the Ti-Cu-Al compound TiCuAl in P3m1 was studied in EAM (force field), where its atomic volume equals 16 Å3/atom.
Within PBE+D4, zinc-blende beryllium sulfide is found to have an atomic volume of 14 Å3/atom.
ordered In0.5Ga0.5N in P3m1 ((0001) biaxial strain, ε = -1%) was studied in GGA-PBEsol, where its polycrystalline transverse sound velocity equals 3.271 km/s and its ΘD (elastic) equals 461.3 K.
T2-MgAl2C2 in P-3m1 was studied in GW (G0W0 from PBE), where its calculated direct gap Eg,dir equals 3.756 eV.
Within GGA-PBEsol, TaMo in Pm-3m is found to have a ΔHf of -0.2 eV atom⁻¹.
InAlN2 in P3m1 was studied in PBEsol on HSE06 bands with spin–orbit coupling, where its μh (⊥ c, 300 K) equals 44.55 cm² V⁻¹ s⁻¹, its c-axis hole mobility at 300 K equals 15.44 cm² V⁻¹ s⁻¹, its 300 K average hole mobility in the plane of the applied strain equals 44.55 cm² V⁻¹ s⁻¹ and its 300 K hole mobility in the direction normal to the strained plane equals 15.44 cm² V⁻¹ s⁻¹.
Within rVV10, hexagonal tungsten carbide is found to have a D(E) averaged from about 0.4 eV below to about 0.4 eV above EF of 0.143 states/eV per atom, an intraband plasma frequency ωp (isotropic average) of 3.163 eV, a basal-plane Drude plasma energy ħω_p of 3.201 eV, a ħω_p,c of 3.086 eV, a directionally averaged resistivity–mean free path product of 26.68 10⁻¹⁶ Ω m² and an in-plane ρ0 × λ (⊥ c) of 25.20 10⁻¹⁶ Ω m².
antiperovskite CdCNi3 was studied in GGA-PBEsol, where its D(E) averaged from about 0.2 eV below to about 0.2 eV above EF equals 0.815 states/eV per atom, its isotropic shear modulus μ (Hill approximation) equals 71.28 GPa, its Young's modulus E in the Hill approximation equals 192.2 GPa, its elastic tensor component C11 equals 353.6 GPa, its elastic tensor component C12 equals 139.1 GPa and its elastic tensor component C44 equals 53.91 GPa.
In experiments on Mg2Si (Fm-3m), the bulk modulus is 55 GPa. Within GGA-PBEsol, antifluorite magnesium silicide is found to have an incompressibility of 56 GPa.
germanium triphosphide (GeP3) in R-3m was studied in PBE+rVV10L, where its D(E) averaged from about 0.2 eV below to about 0.2 eV above EF equals 0.223 states/eV per atom.
Experimentally, LaRu2 (Laves, Fd-3m) has a band gap of 0 eV (a metal, no gap). the La-Ru compound LaRu2 in P6/mmm was studied in r²SCAN+SOC, where its calculated band gap equals 0.0 eV.
the Au-Cu-Sn compound AuCuSn2 in P-3m1 was studied in GGA-PBEsol, where its atomic volume equals 20 Å3/atom.